First-principles data

Crystal  Symmetry  Theory  Elastic tensor component C11 [GPa]  Elastic tensor component C12 [GPa]  Elastic tensor component C13 [GPa]  Elastic tensor component C33 [GPa]  Elastic tensor component C44 [GPa]
AcHClI  R3m, No. 160  PET-MAD-S 1.6+D3(BJ) (machine-learned potential)  75.02  22.33  14.40  45.47  14.72